MgCd2ZnO4 (space group R3m), +5.4% shear strain between [0001] and [11-20] by HSE06 (remark: without LO-TO splitting) -> maximum zone-center phonon frequency (no LO-TO splitting) 615 cm^-1